Simulation summary

[r²SCAN+rVV10] tetragonal (P42/nmc) Hf0.5Zr0.5O2 with Y on 6.25% of the cation sites and compensating vacancies on 1.56% of the O sites, clamped to the polar phase's (001) plane at +3% biaxial strain, in its own lowest orientation, one quasi-random Hf15Zr15Y2O63 cell (remark: the tetragonal cell is distorted, and is tetragonal only on average): effective coordination number around Y = 7.3, mean bond distance of Y to its bonded neighbours = 2.341 Å, effective coordination number around Hf = 6.1, mean bond distance of Hf to its bonded neighbours = 2.119 Å, effective coordination number around Zr = 5.9, mean bond distance of Zr to its bonded neighbours = 2.123 Å